Computed values

Compound & Symmetry & Case & Functional & Remark & Result \\
\hline
Cu2Al3 & P-3m1 & Be_{Al} (6-fold site), 1 out of 18 & HSE06 & - & DOS within ~0.4 eV of EF 0.216 states/eV per atom \\
Ti3MoGa2 & P4/mmm & - & GGA-PBEsol & - & DOS within ~0.2 eV of EF 0.577 states/eV per atom; Hill-averaged shear modulus GH 50.69 GPa; Young's modulus (Voigt–Reuss–Hill average) 136.0 GPa; elastic modulus C11 196.9 GPa; elastic modulus C12 142.7 GPa; elastic modulus C13 103.7 GPa \\
(110)-oriented MgSc4Al5 surface & P4/mmm & 6.7 Å thick film & HSE06 & doubtful: it includes the strain energy of another functional's geometry & surface energy per unit area 1.19 J m-2 \\
Co3PtCu3 & R3m & (11-20) surface, 5.1 Å film & r²SCAN & - & magnetization M 0.89 μB/atom \\